DFT results

Formula	Symmetry	System	Method	Result
PtRhSi	F-43m	Pt_Rh^0 defect, cell size N_atoms = 48	WC	DOS within ~0.4 eV of EF 0.314 states/eV per atom
InY2CaN	P4/mmm	Hf_Ca defect, 25% Hf substitution	AM05	DOS within ~0.4 eV of EF 0.335 states/eV per atom
Ag3Pt5	Cmmm	-	DFT (LDA)	DOS within ~0.4 eV of EF 0.859 states/eV per atom
K2TiNbO6	P4mm	-	DFT-r2SCAN	DOS within ~0.4 eV of EF 0.345 states/eV per atom; degree of spin polarisation around EF -64.60 %; largest on-site spin moment 0.344 μ_B
MnTe2	Cmcm	neutral Te vacancy, 24-atom cell	r²SCAN+rVV10	DOS within ~0.4 eV of EF 0.288 states/eV per atom; degree of spin polarisation around EF 12.54 %; net spin magnetization integrated over the cell 0.286 μ_B; largest on-site spin moment 3.901 μ_B
HfNb2TiO8	Pm	-	HISS	DOS within ~0.4 eV of EF 0.148 states/eV per atom
MgLaRh4	F-43m	neutral La vacancy, 24-atom cell	HSE03	DOS within ~0.4 eV of EF 0.714 states/eV per atom
Pd2V3	I4/mmm	-	DFT-r2SCAN	DOS within ~0.4 eV of EF 0.856 states/eV per atom